Task: estimate the r2SCAN on HSE06 geometries result for Cd on Si's site in diamond cubic Si in Fd-3m (charge -1, spin 1/2, about Cs symmetry, nucleus: Si with 4 Si at 2.36 Å, 5.84 Å from the atom with the most spin, mean of 2 alike) (remark: sensitive to the k-mesh).
Answer: net spin on the atom (in its Voronoi cell) 0.014 electrons